We ran PET-MAD-S 1.6 (machine-learned potential) on YGa4ScN6 [C2/m] (remark: doubtful: the cell and its end members may not have kept one structure) and found that its energy of mixing from Y5ScN6 and Ga5ScN6 in the C2/m structure is 65.15 meV/atom.